cubic Fe (Im-3m, No. 229), under uniaxial tension along [111], all other stress components relaxed by PBEsol -> separation of the neighboring iron atoms pulled apart most under tensile loading to 12.5% strain 2.716 Å, separation of the neighboring iron atoms pulled apart most under tensile loading to 15% strain 2.777 Å, separation of the neighboring iron atoms pulled apart most under tensile loading to 17.5% strain 2.837 Å, separation of the neighboring iron atoms pulled apart most under tensile loading to 20% strain 2.897 Å, separation of the neighboring iron atoms pulled apart most under tensile loading to 22.5% strain 2.958 Å